silver copper sulfide AgCu₃S₃ (R3̄, rhombohedral)
functional: r2SCAN
reflectance dip wavelength: 610 nm
reflectance at the dip: 6 %

calcium lanthanum zinc silicide CaLaZnSi₃ (Fmmm, orthorhombic)
functional: r2SCAN
reflectance dip wavelength: 580 nm
reflectance at the dip: 37 %

Ag₄AuZn₅ intermetallic (P4/mmm, tetragonal)
functional: r2SCAN
reflectance dip wavelength: 530 nm
reflectance at the dip: 57 %

barium strontium copper germanide BaSrCuGe₃ (Fmmm, orthorhombic)
functional: r2SCAN
reflectance dip wavelength: 420 nm
reflectance at the dip: 38 %